Simulation summary

compound, space group, method, remark, formation energy [eV per atom]
ordered Mg0.25Zn0.75O, "P-43m, #215", MACE-MPA-0 (machine-learned potential), -, -1.87
ordered Cd0.75Hg0.25S0.75Te0.25, "P3m1, #156", SCAN+rVV10, doubtful: it includes the strain energy of another functional's geometry, -0.51
LuGeS, P4/nmm, optB88-vdW, -, -1.41
AgCa2GaTe4, "I-42m, #121", optB88-vdW, doubtful: it includes the strain energy of another functional's geometry, -0.79